Computed values

We ran PET-MAD-S 1.6 (machine-learned potential) on Hf2Se3 (space group No. 148) and found that its E_form is -1.5 eV atom⁻¹.